Simulation summary

Formula	Space group	Case	Functional	Remark	Result	experimental value
InSbO3	P41	-	PET-OMat, harmonic, on a structure that the potential relaxed and DFT didn't	-	lowest optical phonon at Γ (negative if imaginary) by a learned potential 54 cm⁻¹; highest phonon at Γ without the LO shift by a learned potential 666 cm⁻¹; lowest phonon among the waves that double the cell (negative if imaginary) by a learned potential 35 cm⁻¹; most imaginary phonon (negative, or 0 if there is none) by a learned potential 0 cm⁻¹; top of the phonon spectrum by a learned potential 691 cm⁻¹; mean phonon frequency by a learned potential 287 cm⁻¹	-
Lu₂O₃ (lutetium(III) oxide)	R3̄c, No. 167	-	r²SCAN	-	formation energy -3.8 eV/atom	Lu2O3 (Ia-3): formation enthalpy = -452.8 kcal/mol (298 K, combustion calorimetry)
Fe₁₅ScO₂₄	R3̄, No. 148	-	r²SCAN+U, by a search for non-collinear orders	-	net moment with spins free to turn 0.00 μB per formula unit	-
Y₂CoSnO₆	P31m, No. 157	-	r²SCAN+U+rVV10	the magnetic order is undecided	magnetic moment 0.1 μB/atom	-
ZrOs₈B	P3̄1m, No. 162	-	r²SCAN	-	formation energy 0.1 eV/atom	-
Ba₄CuN₃	P2/m, No. 10	-	r²SCAN	-	volume 27 Å³/atom	-
YCoGe	Pnma, No. 62	-	r²SCAN	-	magnetic moment 0.0 μB/atom	-
VWCu₂	P1̄, No. 2	-	r²SCAN	-	density 11.45 g/cm³; energy above competing phases 35 meV/atom; cohesive energy 5.11 eV/atom; states at Fermi level 0.55 per eV per atom	-
ReIr₂	I4₁/amd, No. 141	-	r²SCAN	-	bulk modulus 380 GPa	-
ScPtZn₂(011) surface	Pmmn, No. 59	-	r²SCAN	-	surface energy 1.4 J/m2	-
AlCr₂TiN₄	P3m1, No. 156	-	r²SCAN	-	formation energy -1.2 eV/atom	-
MnAl₂Ge₂	P3̄m1, No. 164	double counting: fixed, bands: r2scan, kelvin: 600	r²SCAN+DMFT at 600 K with a fixed double counting, paramagnetic	-	paramagnet's gap by DMFT 0.0 eV; paramagnet's largest lasting local moment along one axis by DMFT 3.94 μB; largest instantaneous local moment along one axis by DMFT 4.03 μB	-